Simulation summary

Within vdW-DF2, a Zr_Ti center in TiIr₄Zn₂Ga (P4/mmm, tetragonal) (1 of 4 replaced) is found to have a DOS within ~0.4 eV of EF of 0.266 states/eV per atom.
Within r2SCAN, a neutral V_Se center in Pd₃Se₂ (R32, rhombohedral) (45-atom supercell) is found to have a DOS within ~0.4 eV of EF of 0.455 states/eV per atom.
Within AM05, tetragonal VIr is found to have a DOS within ~0.4 eV of EF of 1.084 states/eV per atom.
Bi₄SeTe₅ (Imm2, orthorhombic) was studied in OFR2, where its DOS within ~0.4 eV of EF equals 0.614 states/eV per atom.
Within PBEsol, a Ti_Mo center in MoNi₂Al (P4/mmm, tetragonal) (1 of 8 replaced) is found to have a DOS within ~0.4 eV of EF of 0.771 states/eV per atom.
Within r2SCAN, Ir substituting for Pt in RhPt3Al4 (R3) (1 in 12) is found to have a DOS within ~0.4 eV of EF of 0.413 states/eV per atom.
A Ba_La center in LaPdSi (P2₁3, cubic) (12.5% Ba substitution) was studied in r2SCAN+SOC, where its DOS within ~0.4 eV of EF equals 0.509 states/eV per atom.
A neutral Ti_Si center in Ti₄SiN₂ (Cmcm, orthorhombic) (42-atom supercell) was studied in PBEsol, where its DOS within ~0.4 eV of EF equals 0.554 states/eV per atom.
A neutral vanadium-on-Ir antisite (site 1 of 2) in VCrIr₆ (P-6m2, hexagonal) (24-atom supercell) was studied in LDA, where its DOS within ~0.4 eV of EF equals 0.737 states/eV per atom.
Within r2SCAN+rVV10, a Pd_Ir center in CrIr (P-6m2, hexagonal) (1 of 18 replaced) is found to have a DOS within ~0.4 eV of EF of 0.899 states/eV per atom.
Within OFR2, BaSrZn₂SiSn (P3m1, trigonal) is found to have a DOS within ~0.4 eV of EF of 0.298 states/eV per atom.
A Si_N center (site 3 of 3) in Ga₈N₃P₃Sb₂ (P1, triclinic) (1 of 6 replaced) was studied in PBEsol, where its DOS within ~0.4 eV of EF equals 0.137 states/eV per atom.
Within PBEsol, Ni₂Pt₂Al₅Si₃ (Fmm2, orthorhombic) is found to have a DOS within ~0.4 eV of EF of 0.325 states/eV per atom and an energy of mixing ΔE_mix (reference states: NiPtAl₄ and NiPtSi₄, both in space group P4/mmm) of -79.48 meV/atom.
A Zr_La center in LaPd (Pnma, orthorhombic) (6.25% Zr substitution) was studied in HSE06, where its DOS within ~0.4 eV of EF equals 0.597 states/eV per atom.
IrRuRh₃Pt₂ (Cm, monoclinic) was studied in BEEF-vdW, where its DOS within ~0.4 eV of EF equals 1.417 states/eV per atom and its energy of mixing ΔE_mix (reference states: Ru₂Rh₃Pt₂ and Ir₂Rh₃Pt₂, both in space group C2/m) equals -4.164 meV/atom.
Sr₂Ag₂PBi (P3m1, trigonal) was studied in HSE06, where its DOS within ~0.4 eV of EF equals 0.037 states/eV per atom.
Within r2SCAN, a neutral Sn vacancy (site 2 of 3) in Ba2Pd3AuSn4 (P-4m2) (30-atom cell) is found to have a DOS within ~0.4 eV of EF of 0.538 states/eV per atom.
Within WC, a Li_Ti center in Ti₂C (I4₁/amd, tetragonal) (1 of 16 replaced) is found to have a DOS within ~0.4 eV of EF of 0.630 states/eV per atom.
A neutral Vac_Ti center (site 1 of 2) in Ti₄V₃C₂N₅ (P-1, triclinic) (28-atom supercell) was studied in HSE06, where its DOS within ~0.4 eV of EF equals 0.268 states/eV per atom.
Within r2SCAN, an As_Ge center (site 1 of 2) in Mn₃Fe₃Ge₂ (P-6m2, hexagonal) (1 of 6 replaced) is found to have a DOS within ~0.4 eV of EF of 0.711 states/eV per atom, a DOS spin polarization near EF of -35.41 % and a max. atomic spin moment ms of 3.531 μB.
Within PBEsol+D3, In3SbTe2 (C2/m) is found to have a DOS within ~0.4 eV of EF of 0.303 states/eV per atom.
Within r2SCAN, Pb substituting for Al in Rh2PtAl (I-4m2) (1 in 8) is found to have a DOS within ~0.4 eV of EF of 0.979 states/eV per atom.
Within PBEsol, a Ta_Mo center in W₇Mo (R-3m, rhombohedral) (1 of 4 replaced) is found to have a DOS within ~0.4 eV of EF of 0.521 states/eV per atom.
Within HSE06, Hf4GaAsN2 (P-6m2) is found to have a DOS within ~0.4 eV of EF of 0.250 states/eV per atom.